Simulation summary

When the Zr_Sc defect in GdScFe₄ in F4̄3m, cubic (sublattice concentration 1/4) is calculated with DFT (PBEsol) (remark: not the ground state), the lattice parameter a is 7.001 angstrom, the average distance from the dopant site to its 16 nearest neighbors is 2.933 angstrom and the relative change in volume per atom is 0.437 %.